DFT results

r2SCAN+rVV10 gives Sc3Se3S (I4132) a magnetic moment per atom of 0.00 μB/atom. Boltzmann equation in r2SCAN+rVV10, with S's mass set to 79 predicts that orthorhombic CdHg₂Te₂S (Cmc2₁, #36) (temperature: 300, mass of: S, mass: 79.0) has a share of κ_lat due to interband phonon tunnelling at 300 K (r2SCAN, Boltzmann equation, mass substitution on one element) of 21.00 %, a 4-phonon to total scattering rate ratio τ_4ph⁻¹/τ_tot⁻¹ for heat-carrying modes with one element's mass rescaled (phonon BTE, r2SCAN, 300 K) of 41.0 %, a Λ50 at 300 K (phonon BTE, r2SCAN, mass of one element changed) of 6.5 nm, a κL along a at 300 K (BTE, r2SCAN, one element's mass modified) of 0.41 W/mK, a b-axis lattice thermal conductivity at 300 K (BTE, r2SCAN) with the atomic mass of one element changed of 0.43 W/mK and a lattice thermal conductivity along the c axis at 300 K (BTE, r2SCAN, one element's mass modified) of 0.53 W/mK. r2SCAN predicts that cubic Ru₂NbGd (Fm-3m, #225) has a highest magnetic moment on any atom of 7.02 Bohr magnetons, a net magnetization of 1.16 T, a magnitude of the spin polarization at the Fermi level of 18 % and an E(lowest non-FM order) − E(FM) of 5 meV per magnetic atom. r2SCAN gives orthorhombic InCuSeS (I2₁2₁2₁, #24) (gap: HSE06, wavelength: 1310, thickness: 500) a theoretical Kane energy at the minimum direct band gap of 1.41 eV. r2SCANh gives Sr5Nb4O15 (P-3c1) a formation enthalpy of -3.22 eV per atom. r2SCAN predicts that monoclinic Ca₂GeO₄ (P2₁/c, #14) has a magnetic moment per atom of 0.00 μB/atom. r2SCAN predicts that orthorhombic Th₄CaAs₅ (Immm, #71) has a ρ of 8.21 g/cm^3, a decomposition energy ΔEd (compound minus competing phases) of 6 meV per atom, an atomization energy per atom of 5.63 eV per atom and a D(EF) of 0.42 per eV per atom. HSE06 gives lacunar spinel Mo₄AlS₈ (F-43m, #216) a theoretical band-gap energy of 1.00 eV. r2SCANh predicts that hexagonal K₃Ta₃O₁₂B₂ (P-62m, #189) has a magnetic moment per atom of 0.00 μB/atom. r2SCAN predicts that Zr5Se4 (I4/m) has a B0 of 84 GPa. r2SCAN predicts that a (0001)-oriented trigonal Ta₂Sr₄O₉ surface (P-3c1, #165) has a specific surface energy of 0.61 J/m2. r2SCAN gives orthorhombic BiZr (Cmcm, #63) a ρ of 9.82 g/cm^3, a decomposition energy ΔEd (compound minus competing phases) of -50 meV per atom, an atomization energy per atom of 4.45 eV per atom and a D(EF) of 0.63 per eV per atom. r2SCANh predicts that hexagonal Ta₂Ba₄O₉ (P6₃/m, #176) (remark: without LO-TO splitting) has a highest phonon wavenumber at q = 0 (without LO–TO splitting) of 816 1/cm. r2SCAN+U gives monoclinic V₂ScO₆ (Cm, #8) a formation enthalpy of -2.81 eV per atom. DD-r2SCANH with spin-orbit coupling gives B3 CaSe an energy by which the lowest direct gap exceeds the band gap with the DD-r2SCANH functional of 0.07 eV. r2SCAN, of the electrons alone, at long wavelengths gives hexagonal Bi₂Si₃O₉ (P6₃/m, #176) a n_max − n_min of 0.054 and an optical index n of 1.841. r2SCAN predicts that monazite-type BiPO4 (P21/c) has a magnetic moment per atom of 0.00 μB/atom. r2SCAN predicts that cubic ScY₃O₆ (Ia-3, #206) (temperature: 600) has a κL along c at 600 K (r2SCAN-BTE) of 4.49 W/mK. r2SCAN, on the structure from r2SCAN, of the electrons alone, at long wavelengths gives orthorhombic Ti₂BaO₅ (Pnma, #62) an index of refraction computed with r²SCAN of 2.090 and a Δn (r2SCAN) of 0.035. r2SCAN+rVV10 gives monoclinic In₄Se₃S (Cm, #8) (temperature: 300) a maximum directional lattice thermal conductivity at 300 K from the Boltzmann transport equation with r2SCAN of 10.70 W/mK, a directionally averaged lattice thermal conductivity κl at 300 K for a monoisotopic composition (Peierls–Boltzmann equation, r2SCAN) of 7.28 W/mK, a four-phonon (4ph) share of scattering among the phonons responsible for heat transport at 300 K from the Peierls–Boltzmann equation in r2SCAN of 15.0 %, a MFP below which phonons contribute 50% of κ_lat at 300 K (r²SCAN, BTE) of 87.6 nm, a lattice contribution to the thermal conductivity along a at 300 K (Boltzmann transport, r2SCAN functional) of 1.63 W/mK and a phonon thermal conductivity along b at 300 K from r²SCAN Boltzmann transport calculations of 10.70 W/mK. r2SCAN+U predicts that monoclinic V₃HfO₉ (Cc, #9) has a highest magnetic moment on any atom of 0.68 Bohr magnetons, a net magnetization of 0.00 T and an E(lowest non-FM order) − E(FM) of -1 meV per magnetic atom. r2SCAN+rVV10 predicts that Y2Ga (Pnma) has a theoretical band-gap energy of 0.00 eV. r2SCAN+rVV10 gives tetragonal InBa₂O₃Cl (P4/nmm, #129) a theoretical band-gap energy of 2.69 eV. HSE06, without spin-orbit coupling predicts that CuAlS2 (R-3m) has a theoretical band gap energy Eg of the photodiode material of 2.55 eV. G0W0 with spin-orbit coupling predicts that InSiTe (R-3m) has a theoretical band-gap energy of 1.12 eV. r2SCAN+rVV10 gives tetragonal NbCoO₄ (I4₁md, #109) a shear elastic modulus of 109 GPa and a modulus of elasticity in tension of 285 GPa. r2SCAN predicts that a (21-30)-oriented hcp Hf surface (P6₃/mmc, #194) has a specific surface energy of 2.05 J/m2. LDA gives orthorhombic VMgLiO₄ (Cmcm, #63) (window: 700 1400) a wavenumber of the most intense Raman band in the 700–1400 cm⁻¹ region of 900 1/cm, a Raman scattering efficiency of the strongest peak in the 700–1400 cm⁻¹ range of 232.4 10⁻⁹ per cm and steradian, a combined scattering efficiency of all Raman peaks from 700 to 1400 cm⁻¹ (longitudinal optical phonons omitted) of 350.6 10⁻⁹ per cm and steradian, a fraction of the full spectrum's integrated Raman intensity due to the strongest line from 700 to 1400 cm⁻¹ of 34 % and an ω_max(Γ) without LO-TO splitting of 922 1/cm. HSE06+D3 predicts that rhombohedral GeSb₂Te₄ (R3m, #160) has a magnetic moment per atom of 0.00 μB/atom. r2SCAN predicts that tetragonal SnSi₃ (P-4m2, #115) has a theoretical smallest direct band-gap energy Eg,dir of 0.69 eV and a theoretical SOC-corrected band gap of 0.32 eV. r2SCAN+rVV10 predicts that orthorhombic SnMgAsP (I2₁2₁2₁, #24) has a lattice contribution to the thermal conductivity along a at 300 K (Boltzmann transport, r2SCAN functional) of 12.28 W/mK, a phonon thermal conductivity along b at 300 K from r²SCAN Boltzmann transport calculations of 12.83 W/mK, a κL along c at 300 K (r2SCAN-BTE) of 13.13 W/mK, a MFP below which phonons contribute 50% of κ_lat at 300 K (r²SCAN, BTE) of 204.4 nm, a directionally averaged lattice thermal conductivity κl at 300 K for a monoisotopic composition (Peierls–Boltzmann equation, r2SCAN) of 13.13 W/mK and a four-phonon (4ph) share of scattering among the phonons responsible for heat transport at 300 K from the Peierls–Boltzmann equation in r2SCAN of 8.9 %. r2SCAN gives a (2 1 0)-oriented cubic Ta₃SiN₄ surface (Pm-3m, #221) (remark: perhaps lowered by a distortion) a specific surface energy of 0.33 J/m2.